Computed values

optB88-vdW//rev-vdW-DF2 gives *AlI4 → *AlI3 + *I on theta-CuAl2(001) (Al-terminated) (remark: this method puts whole depositions too far uphill; an adsorbate has partly split) a reaction energy for separately adsorbed reactants and products of -0.01 eV.
rev-vdW-DF2 gives CC(O)CHC(C)O* → CC(O)CHCO* + C* on Rh(211) (remark: a much lower path may exist) a transition-state C–C bond length for the bond being broken of 1.93 Å, a rigid-slab imaginary frequency at the first-order saddle point, given as a positive number of 312 cm^-1, a Bader charge on the adsorbate in the transition state (net) of -1.03 e and a ZPE(TS) − ZPE(reactant state) of -0.09 eV.